r2SCAN+rVV10 run on polar Pca2₁ HfO₂ containing Sc on 6.25% of cation sites together with compensating O-site vacancies on 1.56% of O sites, in-plane cell vectors of the polar phase's (001) plane scaled by -3% biaxial strain, own orientation of lowest energy, one special quasi-random Hf₃₀Sc₂O₆₃ cell finished: Sc effective coordination number = 6.2, mean interatomic distance from Sc to its bonded neighbors = 2.126 Å, Hf effective coordination number = 6.7, mean interatomic distance from Hf to its bonded neighbors = 2.118 Å, O effective coordination number = 3.4, mean interatomic distance from O to its bonded neighbors = 2.117 Å
r2SCAN+rVV10 run on rutile-structured TiO₂ with 2 gallium substituted for titanium and 1 missing oxygen atom per 8 formula units, most stable configuration found, (110)-oriented film coherently strained on SnO₂, P1 symmetry, ideal rutile axes with a ≤ b (remark: not checked against measurements; for one orientation of the dopants; the cell is polar, so this may be a frozen ferroelectric's response; undoped rutile TiO2 comes out much too soft; includes local shifts around the defects) finished: ionic polarisation using formal charges = 25.7 μC/cm2
ωB97M-V//ωB97X-D3(BJ) run on gas-phase EI fragmentation pathway WCl₂Br₃ + e⁻ → WCl₂Br₂ + Br⁺ + 2e⁻ (remark: not checked against measurements; far from the other functionals) finished: minimum energy thermochemically required for the reaction at 0 K = 13.57 eV
r2SCAN+rVV10 run on a free-standing (111) film of 5 cation layers cut from polar orthorhombic (Pca21) Hf0.5Zr0.5O2, polar axis c, Hf and Zr in alternate planes, with 5 H2O taken up on each face per 45 Å² cell (remark: not checked against measurements) finished: average M–O_3c bond length on the negative polar face = 2.11 Å, average Bader charge of O bonded to 3 cations at the negative polar face = -1.32 e, average M–O_4c bond length on the negative polar face = 2.18 Å, average Bader charge of O bonded to 4 cations at the negative polar face = -1.34 e, avg. OH–cation bond length (OH bound to 1 cation, negative polar face) = 2.08 Å, mean Bader charge of OH ligands bound to 1 cation on the face at the negative end of the polarization = -0.67 e
ωB97M-V/SMD//B3LYP-D4 run on aqueous cleavage of the Si-N bond of Si(NH2)3-NHSiH3 (a cluster model of silicon nitride) by water (helped by NH4⁺), 3 additional explicit H₂O, etchant at 1 mol L⁻¹, associative reaction path (remark: this method missed its lab check; in ωB97M-V/SMD it lies below a neighboring minimum, so is no barrier from that side) finished: relative Gibbs energy of the third transition state (hydrogen transfer, 25 °C, separated reactants = 0) = -15.4 kJ mol⁻¹
ωB97X-D3(BJ) run on gaseous Os(OH), name: hydroxoosmium finished: ZPVE = 0.328 eV
HSE run on m-hafnium dioxide, sulfur substitutional on oxygen, charge +1, spin 1/2, on the O site with 3 Hf at a mean 2.08 Å, about C1 symmetry, nucleus: O with 3 Hf at 2.06 to 2.23 Å and 1 S at 2.35 Å, 2.35 Å from the atom with the most spin (remark: this charge is never the stable one) finished: ¹⁷O principal hyperfine coupling constant (smallest in magnitude) = -6.98 MHz, ¹⁷O A-tensor eigenvalue of intermediate magnitude = -7.76 MHz, largest-magnitude principal value of the ¹⁷O hyperfine tensor = -143 MHz, core contribution to the ¹⁷O Fermi contact term = 38.9 MHz
r²SCAN run on the (302)[010] symmetric tilt grain boundary in rutile SnO2 (remark: from thin grains and few k-points, so it can be tenths of an eV off; the two grains' band edges are offset, which narrows the gap; a lower structure may exist) finished: highest occupied level vs. bulk VBM = 0.05 eV, lowest empty level referenced to the bulk CBM = -0.06 eV